Computed values

According to HSE06//r2SCAN+rVV10, the reaction I(g) → I(surface) on Ge(100)-p(2×2) + 3.1 I/nm², adsorbed on the bare buckled-dimer surface (surface unit cell of 1.28 nm²) (remark: r2SCAN+rVV10 missed its lab check on metals) has a ΔE_r averaged over coverage from 0 to this value of -2.50 eV.
According to ωB97M-V//ωB97X-D3(BJ), the electron-induced ion-pair dissociation of gaseous Fe(CO)3(PF3) into CO⁺ and Fe(CO)2(PF3)⁻ (remark: not checked against measurements; the double hybrid and the other functionals disagree; a ground state's spin is unsure) has a thermochemical onset at 0 K of 13.96 eV.
According to DFT (r2SCAN), F on O's site next to Ti on Hf's site in HfSiO4 (space group I41/amd) (in its lowest form at each charge) (remark: the supercell may bias an open shell's anisotropy; not checked against measurements) has a lowest eigenvalue of the elastic dipole tensor in charge state -1, with the Fermi level at the VBM (positive for lattice expansion) of 4.9 eV, a middle of the three eigenvalues of the elastic dipole P, charge state q = -1, Fermi level pinned at the VBM, P > 0 for expansion of 6.9 eV and a largest principal value of the elastic dipole tensor in charge state -1 with the Fermi level at the VBM (positive for lattice expansion) of 11.9 eV.
According to HSE06 on r2SCAN geometries, an O atom (bonded to 2 In and 1 Zn; to 3 In and 1 Zn without the defect; 2.86 Å from the defect) at an O vacancy (charge +2; the missing O was bonded to 3 In; nearest metals In at 2.0 Å, In at 2.3 Å, Zn at 3.3 Å, In at 3.3 Å and In at 3.6 Å) in non-crystalline In-Zn oxide of metal composition In:Zn = 2:1 (remark: such values missed their lab check; a learned potential made the glass; the structure isn't a minimum in HSE06; includes a lasting rearrangement of the glass; the sign means little, as η is near 1) has an electric quadrupole coupling constant C_Q of the O-17 nucleus of 3.73 MHz.
At the r2SCAN+rVV10 level, an O atom (in C4H12NO3Si; bonded to O and C) of the adsorbed product of the step O-SiMe2(NMe2)* + O3 → O-SiMe(NMe2)(OOOMe)* (earlier: SiMe2(NMe2)2 binds at O-H and loses NMe2 as HNMe2) on α-cristobalite SiO2(101) with 4.9 single silanols per nm² (coverage 0.61 per nm²) (remark: the product may have lower forms) shows a bond distance R(O–O) of 1.39 Å, an O–C bond length of 1.43 Å and a height relative to the topmost heavy atom of the surface before adsorption of 2.7 Å.
According to G0W0@ωB97X-D3(BJ)//ωB97X-D3(BJ), gaseous GaCl2(OSiH3) (name: dichloro(siloxo)gallium) (remark: not checked against measurements) has a binding energy of occupied level 2 counted down from the HOMO, degenerate levels counted once of 12.3 eV, a binding energy of occupied level 3 counted down from the HOMO, degenerate levels counted once of 12.5 eV, a binding energy of occupied level 4 counted down from the HOMO, degenerate levels counted once of 12.8 eV, a binding energy of occupied level 5 counted down from the HOMO, degenerate levels counted once of 13.3 eV, a binding energy of occupied level 6 counted down from the HOMO, degenerate levels counted once of 14.0 eV and a binding energy of occupied level 7 counted down from the HOMO, degenerate levels counted once of 14.4 eV.
At the PBEsol on r2SCAN geometries level, interstitial Co in Ta5N6 (space group P63/mcm) (remark: not checked against measurements) shows a dissolution energy of Co, referenced to bulk Co of 2.72 eV.
According to hybrid DFT (HSE06), the Mg_Ti–v_O complex in rutile (TiO2) (charge -1, spin 1/2, about C1 symmetry, nucleus: Ti with 6 O at 1.91 to 2.03 Å, 3.53 Å from the atom with the most spin, mean of 2 alike) (remark: not checked against measurements) has a ⁴⁷Ti quadrupolar coupling constant of -14.5 MHz and an EFG asymmetry (V_xx − V_yy)/V_zz of 0.39.
According to r2SCAN on r2SCAN+rVV10 geometries, intact adsorbed hexafluorobutadiene on MgO(100) (clean surface) (surface coverage 0.71 nm⁻²) (remark: at best metastable, as a reacted form is lower) has an E_vac(with adsorbate) − E_vac(without adsorbate) of 0.93 eV.
At the r2SCAN on r2SCAN+rVV10 geometries level, an unsupported (001) nanosheet comprising 6 cationic layers of m-ZrO2 (P21/c) (2×1 in-plane supercell, bare slab, 2 Dy replacing Zr plus 1 O vacancy in a 54 Å² cell, dopants in the topmost cation layer) (remark: not checked against measurements) shows an E_sol(Dy) per Dy, bixbyite Dy2O3 absorbed, monoclinic ZrO2 expelled of -0.003 eV per Dy and a doping-induced shift of the dopant-side vacuum level relative to the far-side vacuum level of -1.12 eV.
At the DD-PBE0 on HSE06 geometries level, the Ge_Zr–Si_Zr complex in baddeleyite (ZrO2) (charge -1, spin 1/2, about C1 symmetry, nucleus: O with 1 Ge at 1.87 Å and 2 Zr at 2.09 to 2.13 Å, 1.87 Å from the atom with the most spin) (remark: this charge is never the stable one) shows a Fermi contact hyperfine coupling a_iso of ¹⁷O of -18.3 MHz, an electron–nuclear dipolar coupling constant T for ¹⁷O (A∥ = A_iso + 2T) of -9.84 MHz, an e²qQ/h for ¹⁷O of -2.87 MHz and an atomic spin population (Voronoi partitioning) of 0.057 electrons.
At the DFT (r2SCAN) level, niobium diffusing by the vacancy mechanism in HfB2 (space group P6/mmm) (on the Hf sublattice, in a pair with one Hf vacancy) shows a Bader charge on Nb at the saddle point of 1.26 e, a transition-state niobium magnetic moment of 0 μB, a V_rel (saddle point) of 2.2 Å³, a closest Nb-B contact in the saddle-point configuration of 2.17 Å and a closest Nb-Hf contact in the saddle-point configuration of 2.72 Å.
At the DD-PBE0 on HSE06 geometries level, the Hf_Al–O_i complex in α-Al2O3 (charge +2, spin 1/2, about C1 symmetry, nucleus: O with 1 O at 1.35 Å, 1 Al at 1.78 Å and 1 Hf at 2.45 Å, part of the defect and with the most spin) (remark: the sign means little, as η is near 1) shows an e²qQ/h for ¹⁷O of -13.7 MHz.
According to RPBE//r2SCAN+rVV10, the reaction Al(NMe3)2* + 3 F* → Al vacancy + AlF3(NMe3)2(g) at a top Al atom (originally bonded to 6 F) on α-AlF3(01-12) at its sixfold site (1.92 nm² cell) (remark: not checked against measurements; a state may be metastable) has an E_des of the etch product of 1.33 eV.
At the TASK on r2SCAN+rVV10 geometries level, germanium-doped 2H-WSe2 (P63/mmc) at a doping level of 6.7×10²⁰ atoms/cm³ (2.08% Se-site substitution) (bulk layered material, ordered neutral dopants, lattice constants fixed at pristine r2SCAN+rVV10 values, SOC neglected) (remark: not checked against measurements; the valence band edge is ill-defined) shows a change in energy with doping of the lowest level arising from valence band edge splitting of -0.094 eV, a spectral weight (SW) of the lowest of the levels split from the top of the valence band of 81 %, a doping-induced shift of the second-lowest VBM-derived level of 0.639 eV and a VBM spectral weight (second split component from the bottom) of 18 %.
At the r2SCAN+rVV10 level, the band of the C-H stretch of CH3 bonded to N (mixed with the antisymmetric C-H stretch of CH3 bonded to N; the higher in wavenumber of 2 such; one mode per cell) at the reacting site after the step HfCp(NMe2)3 → Hf(C5H5)(NMe2)2* + NMe2* on pristine Si(100) in the p(2×2) asymmetric-dimer structure (1.2 nm² supercell) (remark: the product may have lower forms) shows a harmonic vibrational wavenumber ν̃ of 2988 cm^-1, a fundamental frequency in the Morse oscillator model of 2850 cm^-1 and a harmonic vibrational frequency upon H-to-D isotopic substitution of 2205 cm^-1.